Pt5Al(010) (Cmmm, orthorhombic), 5.8 Å film | r2SCAN+SOC | surface energy: 1.8 J/m2
InGeO3(10-10) (P-31m, trigonal), 18.5 Å film | hybrid DFT (HSE06) | calculated smallest direct gap: 2.567 eV
MgCrO3 (R-3, rhombohedral) | hybrid DFT (HSE06) | spin polarisation near the Fermi level: 100 %
gamma-trititanium pentoxide, phosphorus substituting for oxygen (P_{O}) (site 1 of 3), 1 in 20 | GFN1-xTB (tight binding) | density of states within about 0.4 eV of the Fermi level: 1.343 states/eV per atom
Hf2ZnC(11-20) (R-3m, rhombohedral), 8.1 Å film | DFT-PBEsol | surface energy: 2.5 J/m2
CsBr2 (I4/mmm), (110) surface, 13.8 Å film | SevenNet-0+D3(BJ) (machine-learned potential) | surface energy: 0.1 J/m2
MgHg2Se3(100) (Imm2, orthorhombic), 10.8 Å film | SevenNet-l3i5 (machine-learned potential) | surface energy: 0.2 J/m2
ZrTa2N4 (Cmcm, orthorhombic), arsenic substituting for nitrogen (As_{N}) (next to 4 Ta), 6.25% As | hybrid DFT (HSE06) (remark: doubtful: the cells may differ in a second way, such as a distortion that only some of them made, so their differences needn't come from the stated change) | density of states within about 0.4 eV of the Fermi level: 0.123 states/eV per atom